[transition-state theory on rev-vdW-DF2//r2SCAN+rVV10 (no better than guessing on published processes)] bare Mo(110) vs. a-SiO₂ (4.1 OH/nm²), initial uptake of MoCl5 after the inhibitor C6H6 (100 Pa; a layer with a one-molecule gap in each cell wherever it stays), precursor partial pressure 10 Pa (remark: this method missed its lab check on sticking probabilities; first steps on ideal surfaces, not a film's selectivity; one patch of a glass that a learned potential made; the slab has a lower form; this approach missed its lab check on selectivity; uptake on Mo(110) may be too high; uptake on SiO2 may be too low): log10 of the uptake rate on Mo(110) over that on SiO2 (250 °C) = 2.0, log10 of the uptake rate on Mo(110) over that on SiO2 (400 °C) = 2.5, log10 of the uptake rate on Mo(110) over that on SiO2 (550 °C) = 2.8